Computed values

crystal  space group  method  volume [Å³ per atom]
ZnAlBO4  I-4  SevenNet-0 (machine-learned potential)  10